| crystal | symmetry | system | method | remark | isotropic ¹⁷⁷Hf hyperfine coupling a [MHz] | axial ¹⁷⁷Hf hyperfine coupling b (A∥ = a + 2b) [MHz] |
|---|---|---|---|---|---|---|
| monoclinic HfO2 | P21/c | Br on O's site, charge +2, spin 1/2, on the O site with 3 Hf at a mean 2.08 Å, about C1 symmetry, nucleus: Hf with 7 O at 2.04 to 2.30 Å, 2.12 Å from the atom with the most spin | PBEsol on HSE06 geometries | this charge is never the stable one; the isotropic part lacks core polarization | -11.7 | -0.40 |